We ran MACE-MPA-0 (machine-learned potential) on GaAlP₂ [#156] (under uniaxial strain of +3% in the [112̄0] direction) and found that its energy relative to the unstrained cell is 6.399 meV/atom and its uniaxial stress, positive in tension is 3.223 GPa. We ran r2SCAN on IrCuAl₂ [#186] and found that its energy of formation is -0.58 eV/atom. We ran r2SCAN on W₄C₂SiGe [#187] and found that its energy of formation is 0.14 eV/atom. We ran r²SCAN+D3(BJ) on FrKBr2 [R-3m] and found that its energy of formation is -2.11 eV/atom.